We ran r2SCAN+rVV10 on Li2SiSrTe4 in I-42m and found that its elastic constant C11 is 56.1 GPa, its elastic constant C12 is 21.8 GPa, its elastic constant C13 is 21.4 GPa, its elastic constant C33 is 37.7 GPa, its elastic constant C44 is 17.1 GPa and its elastic constant C66 is 17.1 GPa.